Computed values

Mg2ScMoO6 (C2/m) by PBEsol (remark: doubtful) => net magnetization 0.1 Bohr magnetons per atom
MgCd2Ni2O5 (Cm) by r2SCAN => net magnetization 0.2 Bohr magnetons per atom
Co2Ru4Ni6Cu3 (C2/m), -1.5% [010] uniaxial strain by HSE06 (remark: doubtful: the cells may be in different spin or electronic states, so their differences needn't come from the stated change) => net magnetization 0.8 Bohr magnetons per atom
C4H12Br4FeP (F-43m), pressurized to 0.5 GPa by LDA => net magnetization 0.2 Bohr magnetons per atom
ScCo2NbO6 (R3) by r2SCAN => net magnetization 0.0 Bohr magnetons per atom
B2 iron monoaluminide, -1% [110] uniaxial strain by HISS (remark: doubtful: the cells may be in different spin or electronic states, so their differences needn't come from the stated change) => net magnetization 0.5 Bohr magnetons per atom
Pt2PdNi4 (C2/m), spins ferromagnetic by BEEF-vdW => net magnetization 0.5 Bohr magnetons per atom
VRuCu2 (P4/mmm) by vdW-DF-cx => net magnetization 0.0 Bohr magnetons per atom